First-principles data

1. Ti2Ta2NbRu5 (space group P4/mmm), (101) surface, 12.0 Å film: hybrid DFT (HSE06) (remark: doubtful: it includes the strain energy of another functional's geometry) surface energy 2.97 J/m²